First-principles data

| compound | space group | system | method | remark | result | experiment |
|---|---|---|---|---|---|---|
| GeSi7O16 | P3121 | - | r2SCAN | - | refractive index for light polarized perpendicular to the c axis 1.560; refractive index for polarisation parallel to the c-axis 1.569 | - |
| In2ZnTeSe3 | P1 | electrons as charge carriers | r2SCAN+SOC | - | max. power factor/τ (T = 300 K) 1.5 ×10¹⁰ W/(m K² s); max. power factor/τ (T = 600 K) 6.2 ×10¹⁰ W/(m K² s); max. power factor/τ (T = 900 K) 14 ×10¹⁰ W/(m K² s) | - |
| MnLiAs | P4/nmm | for T = 300 K | r2SCAN | - | cubic-to-harmonic force ratio in percent at classical thermal displacements 23; percent of heat-carrying phonon scattering due to four-phonon processes 8; percent of lattice heat conduction due to interband phonon tunneling 1 | - |
| C6H4Cl2N2NiS | Pmma | - | r2SCAN+rVV10 | - | average on-site IFC (Ni) 141 N/m; average on-site IFC (C) 786 N/m; average on-site IFC (N) 499 N/m; average on-site IFC (H) 230 N/m; average on-site IFC (S) 403 N/m; average on-site IFC (Cl) 75 N/m | - |
| SrB6 | Pm-3m | electrons | r2SCAN+SOC | The undoped crystal's own electrons and holes change the coefficient by 10 μV/K or more up to 10¹⁹ per cm³ at 300 K, up to 10²⁰ at 600 K and up to 10²⁰ at 900 K, and the second set's often at heavier doping and lower temperature too. Those values, of which some even have their sign reversed, hang on the gap, and on giving electrons and holes the same relaxation time. r2SCAN usually makes a gap too narrow. HSE06 gives these bands a gap of 0.41 eV | S at carrier concentration 1e+18 cm⁻³ and T = 600 K 8 μV/K; S at carrier concentration 1e+19 cm⁻³ and T = 600 K -16 μV/K; S at carrier concentration 1e+20 cm⁻³ and T = 600 K -111 μV/K | - |
| LiInGeO4 | Pnma | - | r2SCAN | - | 1D u_rms(Li) at 298 K 0.145 Å; 1D u_rms(In) at 298 K 0.067 Å; 1D u_rms(Ge) at 298 K 0.067 Å; 1D u_rms(O) at 298 K 0.086 Å | - |
| HfS2 | Fd-3m | - | r2SCAN | - | computed minimum direct band gap 0.95 eV; computed E_gap with SO coupling 0.90 eV | HfS2 (phase not stated): band gap = 2.0 eV (bulk) |
| Nb4SiTe4 | Pbam | for T = 300 K | r2SCAN+rVV10 | - | frequency at 50% cumulative lattice thermal conductivity for 100 nm grains 45 cm-1; frequency at 90% cumulative lattice thermal conductivity for 100 nm grains 232 cm-1 | - |
| ScTeO3F | Pnna | for T = 600 K | r2SCAN | - | wavenumber below which vibrational modes carry 50% of the heat current 67 cm-1; wavenumber below which vibrational modes carry 90% of the heat current 363 cm-1 | - |
| YSc2N3 | P-3m1 | holes | r2SCAN+SOC | The undoped crystal's own electrons and holes change the coefficient by 10 μV/K or more up to 10¹⁹ per cm³ at 600 K and up to 10²⁰ at 900 K, and the second set's often at heavier doping and lower temperature too. Those values, of which some even have their sign reversed, hang on the gap, and on giving electrons and holes the same relaxation time. r2SCAN usually makes a gap too narrow. HSE06 gives these bands a gap of 0.91 eV | S at carrier concentration 1e+18 cm⁻³ and T = 300 K 470 μV/K; S at carrier concentration 1e+19 cm⁻³ and T = 300 K 284 μV/K; S at carrier concentration 1e+20 cm⁻³ and T = 300 K 132 μV/K; S at carrier concentration 1e+21 cm⁻³ and T = 300 K 39 μV/K | - |
| SnInScF6 | P3m1 | electrons as charge carriers | HSE06+SOC | - | max. power factor/τ (T = 300 K) 8.2 ×10¹⁰ W/(m K² s); max. power factor/τ (T = 600 K) 25 ×10¹⁰ W/(m K² s); max. power factor/τ (T = 900 K) 40 ×10¹⁰ W/(m K² s) | - |
| PdRb3F5 | P4/mbm | electrons as charge carriers | r2SCAN+SOC | The electrons are so heavy that they may hop rather than move in bands, which the calculation assumes | S at carrier concentration 1e+18 cm⁻³ and T = 900 K -803 μV/K; S at carrier concentration 1e+19 cm⁻³ and T = 900 K -605 μV/K; S at carrier concentration 1e+20 cm⁻³ and T = 900 K -406 μV/K; S at carrier concentration 1e+21 cm⁻³ and T = 900 K -200 μV/K | - |
| HfZrTiNi2Pd2As4 | Pm | electrons | r2SCAN+SOC | The undoped crystal's own electrons and holes change the coefficient by 10 μV/K or more up to 10²⁰ per cm³ at 300 K, up to 10²¹ at 600 K and up to 10²¹ at 900 K, and the second set's often at heavier doping and lower temperature too. Those values hang on the overlap, and on giving electrons and holes the same relaxation time. r2SCAN can close a real gap. HSE06 gives these bands no gap | S at carrier concentration 1e+18 cm⁻³ and T = 600 K -4 μV/K; S at carrier concentration 1e+19 cm⁻³ and T = 600 K -5 μV/K; S at carrier concentration 1e+20 cm⁻³ and T = 600 K -14 μV/K; S at carrier concentration 1e+21 cm⁻³ and T = 600 K -72 μV/K | - |
| HfCu2SeS2 | C2/m | electrons as charge carriers | r2SCAN+SOC | The undoped crystal's own electrons and holes change the coefficient by 10 μV/K or more up to 10¹⁸ per cm³ at 900 K, and the second set's often at heavier doping and lower temperature too. Those values hang on the gap, and on giving electrons and holes the same relaxation time. r2SCAN usually makes a gap too narrow. HSE06 gives these bands a gap of 1.48 eV | maximum power factor per unit relaxation time (PF/τ) for Seebeck magnitudes ≥ 100 μV/K at 300 K 7.7 ×10¹⁰ W/(m K² s) | - |
| ZnGeO3 | Amm2 | - | r2SCAN | signs depend on the cell's orientation | piezoelectric coefficient d15 -3.5 pC/N; piezoelectric coefficient d24 3.9 pC/N; piezoelectric coefficient d31 -0.4 pC/N; piezoelectric coefficient d32 0.8 pC/N; piezoelectric coefficient d33 3.0 pC/N | - |
| Ca5As4 | Cmce | for T = 600 K | r2SCAN+rVV10 | - | wavenumber below which vibrational modes carry 50% of the heat current 47 cm-1; wavenumber below which vibrational modes carry 90% of the heat current 140 cm-1 | - |
| Li5NCl2 | R-3m | - | r2SCAN | - | nearest-neighbour Li–N distance 1.91 Å; nearest-neighbour Li–Cl distance 2.51 Å | - |
| In4CuAg3Te8 | P-4 | - | r2SCAN+rVV10 | - | square root of the c-axis mean-square displacement (MSD) of Ag at 298 K 0.175 Å; square root of the mean-square displacement (MSD) of Ag along an axis normal to c at 298 K 0.180 Å; square root of the c-axis mean-square displacement (MSD) of Cu at 298 K 0.151 Å; square root of the mean-square displacement (MSD) of Cu along an axis normal to c at 298 K 0.151 Å; square root of the c-axis mean-square displacement (MSD) of In at 298 K 0.131 Å; square root of the mean-square displacement (MSD) of In along an axis normal to c at 298 K 0.136 Å | - |
| PdP2O6 | C2/c | electrons as charge carriers | r2SCAN+SOC | - | S at carrier concentration 1e+18 cm⁻³ and T = 600 K -768 μV/K; S at carrier concentration 1e+19 cm⁻³ and T = 600 K -569 μV/K; S at carrier concentration 1e+20 cm⁻³ and T = 600 K -371 μV/K; S at carrier concentration 1e+21 cm⁻³ and T = 600 K -176 μV/K | - |
| Bi2Sn2Se5 | P-3m1 | electrons | HSE06+SOC | - | S at carrier concentration 1e+18 cm⁻³ and T = 300 K -148 μV/K; S at carrier concentration 1e+19 cm⁻³ and T = 300 K -132 μV/K; S at carrier concentration 1e+20 cm⁻³ and T = 300 K -65 μV/K | - |
| orthorhombic ZrPbO3 | - | - | r2SCAN | - | electron Fröhlich parameter αe 1.67; polaron binding energy for electrons 100 meV; polaron mass for electrons 0.54 m_e; mean polar LO phonon energy 58 meV | - |
| Ca3AsN | Pnma | electrons as charge carriers | HSE06+SOC | - | S at carrier concentration 1e+18 cm⁻³ and T = 600 K -541 μV/K; S at carrier concentration 1e+19 cm⁻³ and T = 600 K -345 μV/K; S at carrier concentration 1e+20 cm⁻³ and T = 600 K -165 μV/K; S at carrier concentration 1e+21 cm⁻³ and T = 600 K -48 μV/K | - |
| Ag2CuAsO4 | P1 | - | r2SCAN | - | powder SHG coefficient 212 pm/V; largest nonlinear optical coefficient d with fundamental and second harmonic polarised in the same direction 333 pm/V; Miller coefficient 1.441 pm/V | - |
| WSc2O6 | P321 | electrons as charge carriers | HSE06+SOC | - | S at carrier concentration 1e+18 cm⁻³ and T = 900 K -718 μV/K; S at carrier concentration 1e+19 cm⁻³ and T = 900 K -520 μV/K; S at carrier concentration 1e+20 cm⁻³ and T = 900 K -323 μV/K; S at carrier concentration 1e+21 cm⁻³ and T = 900 K -139 μV/K | - |